## orthorhombic Tl5Mg7 in #65
r2SCAN+rVV10 results
shear elastic modulus: 7 GPa
elastic modulus: 19 GPa

## KSbO3-type Ir3La3O11
r2SCAN results
shear elastic modulus: 57 GPa
elastic modulus: 152 GPa